First-principles data

| formula | symmetry | case | method | remark | hole mass (harmonic mean over directions) [m_e] |
|---|---|---|---|---|---|
| ZnCaTeSO8 | P3m1 | - | r2SCAN | doubtful | 3.163 |
| SrCaOsH6 | F-43m | - | SCAN | doubtful | 7.091 |
| SrCuSF | P4/nmm | - | HSEsol | doubtful | 0.848 |
| SbPbF7 | P-1 | at 1 GPa | r2SCAN+rVV10 | - | 2.949 |